First-principles data

r²SCAN ΔSCF on r²SCAN+rVV10 geometries run on hydroxylated hexagonal La2O3(0001), with 10.0 OH per nm², Hf atom (in C4H13HfN2O; bonded to O and 2 N, and to 3 O of the surface) of the adsorbed product of the step O-Hf(NMe2)3* + H2O → O-Hf(NMe2)2(OH)* + HNMe2 (earlier: Hf(NMe2)4 binds at O-H and loses NMe2 as HNMe2), coverage 0.83 per nm² (remark: not checked against measurements; one of several forms of this termination; the surface is metastable, as it has a lower form; the product may have lower forms; less sure for a transition metal in a compound) finished: initial-state part of the Hf 4f7/2 shift (relative to Hf bonded to 4 N in gaseous Hf(NMe2)4) = -0.63 eV
r²SCAN ΔSCF on r²SCAN+rVV10 geometries run on F-terminated m-HfO2(-111) (18.3 F nm⁻²), surface Hf atom (bonded to 3 O, 4 F and H; 2.2 Å below the adsorbate-free surface's top heavy atom) beside intact adsorbed SiH3(NiPr2), areal coverage of 0.76 per square nanometer (remark: its lab check passed, but had no case like this; the surface is metastable, as it has a lower form; a bond of the surface opens; less sure for a transition metal in a compound) finished: initial-state part of the Hf 4f7/2 shift (relative to the substrate's own line) = 0.63 eV